DFT results

[optB88-vdW//rev-vdW-DF2] cyclo-C(CHC)CH(O)CCHCHCH adsorbed on Ru(10-15) (remark: the same calculation in rev-vdW-DF2 missed its lab check): reaction energy to form it from the gases CH4, H2O and H2 = 7.50 eV
[r2SCAN+rVV10//rev-vdW-DF2] CH2C(O)CHCCH adsorbate on Mo(110) (remark: the same calculation in rev-vdW-DF2 missed its lab check): reaction energy to form it from the gases CH4, H2O and H2 = 3.35 eV
[HISS] fluorine incorporated in place of oxygen in an amorphous InGaZnO4 network quenched at 270 kelvin per picosecond, site-averaged, E_F at the CBM, relative to ½F2 and ½O2 (remark: a learned potential made the glass; not checked against measurements): formation energy of the defect in the +1 charge state = -0.34 eV
[RPBE//rev-vdW-DF2] NCCN adsorbate on Rh(111) (remark: the same calculation in rev-vdW-DF2 missed its lab check): reaction energy to form it from the gases NH3, CH4 and H2 = 6.00 eV